Calculated properties

## TiSi2 (space group Cmcm), dissolved Fe, rich limits set by the pure elements or spontaneous vacancies, ignoring other compounds
PBEsol on r²SCAN geometries results
remark: the same calculation in r2SCAN missed its lab check; this route is in doubt
activation energy for Ti-vacancy-mediated diffusion at equilibrium under Ti-rich conditions, referenced to the most stable site: 9.53 eV
activation energy for Ti-vacancy-mediated diffusion at equilibrium under Si-rich conditions, referenced to the most stable site: 5.34 eV